- amorphous indium gallium oxide with an atomic In:Ga ratio of 2:1, Ga atom (bonded to 5 O; 2.81 Å from the defect) at an O vacancy holding two H (charge 0; as two H on metals; the missing O was bonded to 2 In and 2 Ga; nearest metals In at 1.9 Å, Ga at 2.1 Å, In at 2.1 Å, Ga at 2.9 Å and Ga at 3.4 Å): LAK on r²SCAN geometries (remark: such values missed their lab check; a learned potential made the glass; includes a lasting rearrangement of the glass) ⁷¹Ga quadrupole coupling C_Q (eQV_zz/h) -20.9 MHz
- amorphous Ga-Zn oxide (Ga:Zn = 5:1), Ga atom (bonded to 4 O at 1.85 to 1.87 Å), defect-free, quenched sample 5: r²SCAN with semicore states (remark: such values missed their lab check; a learned potential made the glass) ⁷¹Ga quadrupole coupling C_Q (eQV_zz/h) -18.9 MHz
- amorphous form of Ga2O3, Ga atom (neighbours O at 1.84, 1.84 and 1.94 Å; H at 1.54 Å; nearest metal Ga at 2.92 Å; 1.54 Å from the defect) at an O vacancy with one H 3.0 Å away (charge -1; as H on metal; the missing O was bonded to 3 Ga; the metals nearest to the vacant site are Ga at 1.5 Å, Ga at 1.8 Å, Ga at 2.3 Å, Ga at 3.2 Å and Ga at 3.5 Å): r2SCAN (remark: such values missed their lab check; a learned potential made the glass; metals trap two of the electrons) ⁷¹Ga quadrupole coupling C_Q (eQV_zz/h) -24.8 MHz, electric field gradient asymmetry parameter 0.71
- amorphous indium gallium oxide with an atomic In:Ga ratio of 1:2, Ga atom (bonded to 6 O at 1.93 to 2.12 Å), defect-free, quenched sample 3: LAK on r²SCAN geometries (remark: such values missed their lab check; a learned potential made the glass) ⁷¹Ga quadrupole coupling C_Q (eQV_zz/h) -13.1 MHz
- amorphous 1:3:2 indium-gallium-zinc oxide, Ga atom (bonded to 4 O; 3.80 Å from the defect) at an O vacancy with one H 3.9 Å away (charge -1; as H on metal; the missing O was bonded to 1 Ga and 3 Zn; the metals nearest to the vacant site are Ga at 1.6 Å, Zn at 1.6 Å, Ga at 2.0 Å, Ga at 3.2 Å and Ga at 3.3 Å): HSE06 on r²SCAN geometries (remark: such values missed their lab check; a learned potential made the glass; it may ionize in a larger cell; metals trap two of the electrons, and in HSE06 such forms are almost never as stable as charge +1; the sign means little, as η is near 1) ⁷¹Ga quadrupole coupling C_Q (eQV_zz/h) -17.5 MHz
- amorphous In-Ga-Zn oxide (In:Ga:Zn = 1:3:6), Ga atom (bonded to 4 O; 3.96 Å from the defect) at an O vacancy holding one H (charge -1; as H on metal; the missing O was bonded to 1 Ga and 3 Zn; nearest metals Zn at 1.9 Å, Zn at 2.0 Å, Ga at 2.1 Å, Zn at 2.7 Å and Ga at 2.8 Å): HSE06 on r²SCAN geometries (remark: such values missed their lab check; a learned potential made the glass; metals trap two of the electrons, and in HSE06 such forms are almost never as stable as charge +1) ⁷¹Ga quadrupole coupling C_Q (eQV_zz/h) 21.6 MHz
- amorphous 1:1:2 indium-gallium-zinc oxide, Ga atom (with a share of the trapped electrons; neighbours O at 1.87, 1.93 and 2.00 Å; nearest metal In at 2.74 Å; 2.22 Å from the defect) at an O vacancy holding one H (charge -1; as H on metal; the missing O was bonded to 1 In, 1 Ga and 2 Zn; nearest metals In at 2.0 Å, Zn at 2.0 Å, Zn at 2.1 Å, Ga at 2.2 Å and Zn at 3.4 Å): r2SCAN (remark: such values missed their lab check; a learned potential made the glass; metals trap two of the electrons, and in HSE06 such forms are almost never as stable as charge +1) ⁷¹Ga quadrupole coupling C_Q (eQV_zz/h) 27.2 MHz, electric field gradient asymmetry parameter 0.41
- amorphous indium gallium oxide with an atomic In:Ga ratio of 1:5, Ga atom (with a share of the trapped electrons; neighbours O at 1.84, 1.86 and 1.92 Å; nearest metal Ga at 2.42 Å; 2.21 Å from the defect) at an O vacancy (charge 0; the missing O was bonded to 3 Ga; nearest metals Ga at 1.7 Å, Ga at 2.2 Å, Ga at 2.2 Å, Ga at 3.4 Å and Ga at 3.5 Å): HSE06 on r²SCAN geometries (remark: such values missed their lab check; a learned potential made the glass; includes a lasting rearrangement of the glass) ⁷¹Ga quadrupole coupling C_Q (eQV_zz/h) -27.8 MHz, electric field gradient asymmetry parameter 0.42
- amorphous InGaZnO4 (cooled at 3 K/ps), Ga atom (bonded to 4 O; 3.92 Å from the defect) at interstitial H (charge -1; as a hydroxyl; nearest metals Zn at 2.5 Å, In at 2.5 Å, Zn at 2.5 Å, In at 2.6 Å and Zn at 2.6 Å): r2SCAN (remark: such values missed their lab check; a learned potential made the glass; it may ionize in a larger cell; metals trap two of the electrons, and in HSE06 such forms are almost never as stable as charge +1; includes a lasting rearrangement of the glass) ⁷¹Ga quadrupole coupling C_Q (eQV_zz/h) 13.4 MHz, electric field gradient asymmetry parameter 0.28
- amorphous indium gallium oxide with an atomic In:Ga ratio of 3:1, Ga atom (bonded to 5 O; 2.24 Å from the defect) at interstitial H (charge +1; as a hydroxyl; nearest metals Ga at 2.2 Å, In at 2.6 Å, In at 2.6 Å, In at 2.7 Å and In at 2.7 Å): LAK on r²SCAN geometries (remark: such values missed their lab check; a learned potential made the glass) ⁷¹Ga quadrupole coupling C_Q (eQV_zz/h) 16.1 MHz
- amorphous 3:2:1 indium-gallium-zinc oxide, Ga atom (bonded to 4 O; 3.76 Å from the defect) at interstitial H (charge -1; as H on metal; nearest metals Zn at 1.7 Å, In at 1.8 Å, In at 2.6 Å, In at 3.3 Å and Ga at 3.7 Å): HSE06 on r²SCAN geometries (remark: such values missed their lab check; a learned potential made the glass; usually not the lowest form at this charge) ⁷¹Ga quadrupole coupling C_Q (eQV_zz/h) 13.8 MHz
- amorphous indium gallium oxide with an atomic In:Ga ratio of 1:1, Ga atom (bonded to 5 O; 2.66 Å from the defect) at an O vacancy with one H 3.0 Å away (charge +1; as H on metal; the missing O was bonded to 2 In and 2 Ga; the metals nearest to the vacant site are In at 2.2 Å, Ga at 2.4 Å, Ga at 2.4 Å, In at 2.8 Å and Ga at 3.4 Å): LAK on r²SCAN geometries (remark: such values missed their lab check; a learned potential made the glass; the sign means little, as η is near 1) ⁷¹Ga quadrupole coupling C_Q (eQV_zz/h) 13.9 MHz